Computed values

r²SCAN+rVV10 predicts that the (100) surface of ScCu2Al (space group Fm-3m) has a surface energy of 2.06 J/m². r²SCAN+rVV10 predicts that the (112) surface of SrPd2Si2 (space group I4/mmm) has a surface energy of 1.20 J/m².